Simulation summary

Calculations on Nb2C (P-3m1) with DFT-r2SCAN yield a lattice constant a of 3.133 Å, a lattice parameter c of 4.982 Å, a ρ of 7.754 g/cm3, an avg. NN distance r_NN of 2.197 Å, a shortest center-to-vertex distance in the Nb coordination polyhedron of 2.197 Å and a longest Nb bond length in the first coordination shell of 2.197 Å. Experiment gives it a = 3.128, c = 4.974 Å (Mo2C type, pseudohexagonal) and a density of 7.85 g/cm³ (Mo2C type, x-ray).
Calculations on Na3AuTe2 (I4_132) (uniaxial [111] strain of +2.4%) with DFT-PBEsol yield a theoretical minimum vertical band gap of 2.056 eV.
Calculations on MoBO4 (I-4) with PET-OMat-S (machine-learned potential) (remark: doubtful: it relaxed to a cell whose proportions differ from the given one's by over 8%) yield a volume of 15.2 Å^3/atom.
Calculations on Hf3ZrO8 (Amm2) with DFT-r2SCAN yield a volume of 11.1 Å^3/atom.
Calculations on KInSe2 (R-3m) (using the AgInSe2 cell parameters) with DFT-r2SCAN yield a bulk elastic modulus of 94 GPa.
Calculations on InAlAsSb (P4/mmm) (using the InGaAsSb cell parameters) with PBEsol+SOC yield a theoretical band-gap energy of 0.00 eV.
With DFT-PBEsol, we obtain for Pt3Pd2Cu (P-3m1) (under 6 GPa pressure) a volume of 14.0 Å^3/atom.
With DFT-HSE06, we obtain for ErTi3N4 (P63/mmc) an electronic density of states near the Fermi level (within about 0.4 eV) of 0.426 states/eV per atom, a spin polarization around the Fermi energy of -37.13 % and a largest on-site spin moment of 2.533 μ_B.
With DFT-r2SCAN, we obtain for Hg5Se4Te (R3m) an E_f of -0.22 eV atom⁻¹.
Calculations on Y3NbO7 (Cmcm) (+1.6% (001) biaxial strain) with DFT-HSE06 yield a longest Nb bond length in the first coordination shell of 1.980 Å and a lattice strain perpendicular to the (001) planes of -0.938 %.
Calculations on Sc6LuGaO (F-43m) with DFT-HSE06 yield an electronic density of states near the Fermi level (within about 0.2 eV) of 0.299 states/eV per atom.
Calculations on Ni3Zn (I4/mmm) with DFT-PBEsol yield a volume of 10.9 Å^3/atom.
Calculations on Zr2FeSi2 (C2/m) (uniaxial [001] strain of -1%) with DFT-HSE06 yield an electronic density of states near the Fermi level (within about 0.2 eV) of 0.272 states/eV per atom, a strain energy of 1.251 meV per atom and a uniaxial stress (tension positive) of -2.699 GPa.
With rVV10, we obtain for SnHfMoS6 (P3m1) a theoretical band-gap energy of 0.00 eV.
Calculations on ThSi2-type YSi2 (+0.5% (110) biaxial strain) with DFT (LDA) yield an electronic density of states near the Fermi level (within about 0.2 eV) of 0.388 states/eV per atom, a strain energy of 0.510 meV per atom and a mean in-plane normal stress in the tension-positive convention of 0.982 GPa.
With DFT-PBEsol, we obtain for La3Cu2Zn4 (C2/m) (+3.6% shear strain between [100] and [010]) a theoretical band-gap energy of 0.00 eV.